Within transition-state theory on ωB97M-V//r2SCAN+rVV10, the reaction C5H9O2* + H* → tBuCOOH at a full inhibitor layer of pivalic acid (bound by tBuCOOH + OH* → C5H9O2* + H2O; 2.8 per nm²) on amorphous SiO2 with 4.1 OH per nm² (1.45 nm² cell) (remark: r2SCAN+rVV10 missed its lab check on layers' densities and losses; an approximate top, which may be no true saddle; an unconfirmed saddle; one patch of a glass that a learned potential made; the saddle covers only part of the step; the slab has a lower form; with estimated vibrations) is found to have a Arrhenius activation energy of the forward reaction (250 °C) of 1.23 eV, a log10 of the rate constant of the forward reaction in s⁻¹ (250 °C) of 1.3 and a log10 of the reverse rate constant in s⁻¹ (250 °C) of 11.5. one chromium atom on free-standing monolayer 1H-MoTe2 with oxygen in place of one tellurium of the upper face was studied in r2SCAN+rVV10 (remark: not checked against measurements; a trap on the path costs more to leave; assumes that the spin changes freely), where its barrier to pass through the sheet from where it lands (from above) equals 1.35 eV and its barrier to pass through the sheet from where it lands (from below) equals 0.89 eV.